DFT results

Crystal, Symmetry, Case, Method, Remark, Result
wz-AlN with a cation-site In concentration of 50%, -, "zero external stress, random alloy modelled by one Al₂₄In₂₄N₄₈ SQS", HSE06, the same calculation in r2SCAN+rVV10 missed its lab check, thickness-mode electromechanical coupling coefficient kt² 5.3 %
amorphous Al₂O₃ surface at a coverage of 7.2 F atoms per nm², -, "surface Al atom (bonded to 3 O and F, and to F of the adsorbate; 3.0 Å below the adsorbate-free surface's top heavy atom) beside reacted HF (split into F (on Al) and H (on O)), at a coverage of 0.90/nm²", r²SCAN on r²SCAN+rVV10 geometries, "one small patch, and a learned potential made the glass; the surface is metastable, as it has a lower form; other products may be lower", "net Bader charge of the aluminum atom in the ground state 2.52 e; Bader charge on core-ionised Al, counting the hole's positive charge 3.02 e"
clean Pt(111) vs. amorphous HfO₂ with 6.7 OH/nm², -, "initial uptake of tetrakis(dimethylamido)hafnium after the inhibitor (dimethylamino)trimethylsilane (100 Pa; a full layer wherever it stays), precursor partial pressure 10 Pa", transition-state theory on optB88-vdW//r²SCAN+rVV10 (no better than guessing on published processes), "r2SCAN+rVV10 missed its lab check on sticking probabilities; first steps on ideal surfaces, not a film's selectivity; one patch of a glass that a learned potential made; the limits are for a further step that takes 1 s or no time; this approach missed its lab check on selectivity; uptake on HfO2 is rough; uptake on Pt(111) is rough", "lower bound on log10 of the ratio of uptake rates, Pt(111) to HfO₂, at 150 °C -7.1; lower bound on log10 of the ratio of uptake rates, Pt(111) to HfO₂, at 250 °C -5.5; upper limit of the common logarithm of the uptake rate on Pt(111) divided by that on HfO₂, 150 °C 5.8; upper limit of the common logarithm of the uptake rate on Pt(111) divided by that on HfO₂, 250 °C 4.7"
bare Ru(0001), -, "reacted AlMeCl2 (split into CH3AlCl (on Ru) and Cl (on Ru)), coverage 0.99 per nm²", r²SCAN on r²SCAN+rVV10 geometries, other products may be lower, work function (WF) of the surface with the adsorbed species 4.95 eV
zinc-blende gallium(III) arsenide, -, "point defect O_{As}, q = -1, O relaxed off-site, no electron–phonon scattering, defect density 1e20 cm⁻³", HSE06 (partly with r²SCAN force constants) + T-matrix and Boltzmann transport, "the same calculation in r2SCAN missed its lab check on dopants that give free carriers; the defect's scattering is probably a little low; from a small supercell, whose images affect the defect strongly", mean inverse phonon lifetime at 0.5 THz from defect-induced force-constant changes alone 0.66 ns⁻¹; mean inverse phonon lifetime at 1 THz from defect-induced force-constant changes alone 51 ns⁻¹; mean inverse phonon lifetime at 1.5 THz from defect-induced force-constant changes alone 59 ns⁻¹; mean inverse phonon lifetime at 2 THz from defect-induced force-constant changes alone 63 ns⁻¹; mean inverse phonon lifetime at 3 THz from defect-induced force-constant changes alone 100 ns⁻¹; mean inverse phonon lifetime at 4 THz from defect-induced force-constant changes alone 77 ns⁻¹
monoclinic Ca₅Pd₂, C2/c, "crystal structure from r²SCAN, cell edges b, c, a in order of increasing length", r²SCAN + Boltzmann transport with a constant relaxation time, this method missed its lab check on Hall coefficients for a constant mean free path, directionally averaged low-field Hall coefficient R0 at T = 295 K -3.69 ×10⁻¹⁰ m³/C
CCH₂CHC* → CCHCHC* + H* on Ir(111), -, -, optB88-vdW//rev-vdW-DF2, not checked against measurements, reaction energy at infinite separation of the adsorbed species -0.08 eV
amorphous Ga-Zn-O with Ga:Zn = 1:1, -, "Ga atom (bonded to 4 O; 2.96 Å from the defect) at interstitial H (charge -1; as H on metal; nearest metals Ga at 1.6 Å, Ga at 2.2 Å, Ga at 3.0 Å, Zn at 3.1 Å and Zn at 3.3 Å)", LAK on r²SCAN geometries, such values missed their lab check; a learned potential made the glass; usually not the lowest form at this charge, ⁷¹Ga quadrupole coupling constant (C_Q) 23.8 MHz
amorphous In-Zn oxide (In:Zn = 1:1), -, "O atom (bonded to 3 In and 1 Zn; 3.42 Å from the defect) at an O vacancy (charge +2; the missing O was bonded to 4 In; nearest metals In at 2.1 Å, In at 2.3 Å, In at 2.3 Å, In at 2.6 Å and Zn at 3.0 Å)", LAK on r²SCAN geometries, such values missed their lab check; a learned potential made the glass, C_Q (e²qQ/h) of ¹⁷O -1.92 MHz
"initially bare TiN(100), then modified (added F: 8.4 per nm²)", -, "recoil ejection of F from the surface, kick along the outward normal to the F atom, which has 1 F-Ti bond to the surface and is outermost, 0.71 nm² cell at 0 K", r²SCAN molecular dynamics, not checked against measurements, "residual outward Ek of escaped F (est., E_recoil = 6.553 eV) 0.29 eV; residual outward Ek of escaped F (est., E_recoil = 8.389 eV) 2.23 eV"
O₂ interstitial in amorphous In-Ga oxide with a cation ratio of In:Ga = 3:1, -, "at a void-edge site hosting molecular O₂ (S = 1) at q = 0, one O coordinated to In at 2.49 Å and the other to no metal", r2SCAN, "a learned potential made the glass; not checked against measurements, and a related check on crystals missed; one site in one model; in a larger cell the conduction band may take its electrons", effective U parameter (correlation energy) 0.24 eV
gas-phase dissociative electron attachment e⁻ + GeCl2(NEt2) → GeCl2⁻ + NEt2, -, -, ωB97M-V//ωB97X-D3(BJ), not checked against measurements, thermodynamic threshold (T = 0 K) -0.29 eV
HfCp2Cl2 adsorbed on β-Si3N4(0001) with 6.0 NH2 and 6.0 NH per nm², -, "non-dissociative adsorption, θ = 0.67 nm⁻²", r²SCAN+rVV10, -, surface deformation energy 0.10 eV; E_def(adsorbate) 0.03 eV; ΔE_int of the deformed adsorbate and slab -0.90 eV; non-local van der Waals contribution to the adsorption energy -0.46 eV
amorphous InGaZnO4 of low density (5.24 g/cm³), -, "In atom (neighbours O at 1.99, 2.05, 2.10 and 2.14 Å; nearest metal In at 3.16 Å; 4.4 Å from the defect) at an O vacancy (charge +1; the missing O was bonded to 2 In and 2 Zn; nearest metals In at 2.2 Å, Zn at 2.4 Å, In at 2.5 Å, Zn at 2.6 Å and Ga at 3.7 Å)", HSE06 on r²SCAN geometries, not checked against measurements; a learned potential made the glass; this method's Ga and In couplings were 30 to 70% too small in two measured radicals; the isotropic part lacks core polarization; this form is never the stable one in HSE06, isotropic hyperfine interaction with the indium-115 nucleus 70.0 MHz; ¹¹⁵In hyperfine interaction along the principal axis of weakest coupling 67.2 MHz; ¹¹⁵In hyperfine interaction along the principal axis of second-strongest coupling 67.7 MHz; principal ¹¹⁵In hyperfine coupling constant of greatest magnitude 75.1 MHz
cubic zirconium mononitride (ZrN), Fm3̄m, "V_Zr–C complex, 1-fold N-coordinated C, matrix N moved away from the lattice positions", r2SCAN, -, lowest of the three local vibrational mode energies of C (host atoms fixed) 77 meV; energy quantum of the second-highest of the three localised carbon vibrations with the host held fixed 77 meV; highest C vibrational frequency ħω in the rigid-lattice approximation 141 meV
elementary step HCl(ads) + O(ads) → OH(ads) + Cl(ads) on Mo(321), -, -, r²SCAN+rVV10//rev-vdW-DF2, not checked against measurements, reaction energy at infinite separation of the adsorbed species -2.15 eV